Computed values

Within r2SCAN, AgSnIrS3 in #63 is found to have an absorption of a small sphere in water (400 to 700 nm) of 9.1 μm²/μm³ and an absorption of a small sphere in water (700 to 1350 nm) of 2.1 μm²/μm³.

Within r2SCAN, BaNi2In3 in #63 is found to have a field gradient Vzz (Ba) of -9.83 ×10²¹ V/m², a field gradient's asymmetry (Ba) of 0.44, a quadrupole coupling size (Ba) of 56.1 MHz, a highest NQR line (Ba) of 28.9 MHz, a field gradient Vzz (Ni) of 1.25 ×10²¹ V/m² and a field gradient's asymmetry (Ni) of 0.20.

K2NaH2IO6·4H2O in P-1 was studied in r2SCAN+rVV10, where its elastic constant (C44) equals 14.0 GPa, its elastic constant (C55) equals 7.7 GPa, its elastic constant (C66) equals 19.2 GPa, its elastic constant (C14) equals -1.7 GPa, its elastic constant (C15) equals 0.8 GPa and its elastic constant (C16) equals -4.3 GPa.

Within r2SCAN, MgCoPd6 in #123 is found to have a resistivity times mean free path along worst axis of 10.9 ×10⁻¹⁶ Ω m² and a spin polarisation of current of 22 %.

Within r2SCAN, Mn2FeRh9 in P4/mmm is found to have an energy of formation of -0.19 eV per atom.

Within r2SCAN, Au5In3 in Cmmm is found to have a plasma frequency of 7.55 eV, a rms Fermi velocity of 10.7 ×10⁵ m/s, a resistivity times mean free path of 10.1 ×10⁻¹⁶ Ω m², a lowest plasma frequency of 6.88 eV, a highest plasma frequency of 8.07 eV and a resistivity times mean free path along best axis of 9.09 ×10⁻¹⁶ Ω m².

Within r2SCAN+rVV10, MgS2O6·6H2O in #2 is found to have a mean electron mass of 1.10 electron masses.

Cs2UO2(P2O7) in #59 was studied in r2SCAN, where its electrons per atom (filled shells, Cs 5p) equals 6.0, its band centre from the valence band top (filled shells, Cs 5p) equals -5.74 eV, its electrons per atom (filled shells, U 6d) equals 1.7, its band centre from the valence band top (filled shells, U 6d) equals -3.45 eV, its electrons per atom (filled shells, U 5f) equals 2.6 and its band centre from the valence band top (filled shells, U 5f) equals -1.72 eV.

Within r2SCAN+rVV10, C18H14MnN8O4 in #2 is found to have an elastic constant (C11) of 30.2 GPa, an elastic constant (C12) of 13.5 GPa, an elastic constant (C13) of 16.0 GPa, an elastic constant (C22) of 34.8 GPa, an elastic constant (C23) of 15.7 GPa and an elastic constant (C33) of 26.8 GPa.

Within r2SCAN, RaSrO2 in R-3m is found to have a nearest neighbours (Sr–O) of 2.64 Å and a nearest neighbours (Ra–O) of 2.81 Å.

Within r2SCAN, LiEu(SO4)2 in #118 is found to have a density of 3.29 g/cm³.

HfTaFe2 in P4/mmm was studied in r2SCAN, where its interband ε2 (3 eV) equals 20 and its interband ε2 (5 eV) equals 13.

Cr4Mn in #12 was studied in r2SCAN, where its nearest neighbours (Cr–Cr) equals 2.57 Å and its nearest neighbours (Mn–Mn) equals 2.60 Å.

La3ScP5 in #193 was studied in r2SCAN, where its colour CIELAB (L*) equals 69, its colour CIELAB (a*) equals -2, its colour CIELAB (b*) equals 2 and its colour CIELAB (C*) equals 3.

Mn2MoAl in #123 was studied in r2SCAN, where its interband ε2 (3 eV) equals 22 and its interband ε2 (5 eV) equals 10.

Within r2SCAN+rVV10, Rb2LiAlCl6 in #225 is found to have a volume of 23.4 Å³ per atom.

Within r2SCAN, SrNiHf2N4 in #63 is found to have a nearest neighbours (Ni–N) of 1.92 Å, a nearest neighbours (Hf–N) of 2.12 Å and a nearest neighbours (Sr–N) of 2.57 Å.

Within r2SCAN, MoNi12Sn3 in #123 is found to have an electrons per atom (filled shells, Mo 4d) of 5.3, a band centre from the Fermi level (filled shells, Mo 4d) of -3.81 eV, an electrons per atom (filled shells, Ni 3d) of 8.9, a band centre from the Fermi level (filled shells, Ni 3d) of -2.15 eV, an electrons per atom (filled shells, Sn 5s) of 1.4 and a band centre from the Fermi level (filled shells, Sn 5s) of -8.85 eV.

C8H26Br6O4S4Te in #2 was studied in r2SCAN shifted to the HSE06 gap+SOC, where its refractive index at 589 nm (at 38° from c) equals 2.03, its refractive index at 589 nm (at 20° from b) equals 2.06 and its refractive index at 589 nm (at 22° from a) equals 2.07.

Within r2SCAN+rVV10, CrO2Cl2 in #4 is found to have a distance to the next valence band of 0.00 eV.

Within r2SCAN, ScRuPdGa in #216 is found to have a mean Bader charge (Sc) of 1.55 e, a mean Bader charge (Ru) of -0.90 e, a mean Bader charge (Pd) of -0.90 e and a mean Bader charge (Ga) of 0.26 e.

Within r2SCAN, Al8SbAs7 in #216 is found to have a bulk over shear modulus of 1.69, a longitudinal sound speed of 5.85 km/s, a transverse sound speed of 3.37 km/s, a mean sound speed of 3.74 km/s, a Debye temperature of 388 K and a minimum lattice thermal conductivity of 0.85 W/(m K).

CaIn2Ga in #139 was studied in r2SCAN, where its interband ε2 (3 eV) equals 8.2 and its interband ε2 (5 eV) equals 3.6.

Within r2SCAN, Sr2Pd5Zn5 in Pmmm is found to have an absorption of a small sphere in water (400 to 700 nm) of 26 μm²/μm³ and an absorption of a small sphere in water (700 to 1350 nm) of 4.9 μm²/μm³.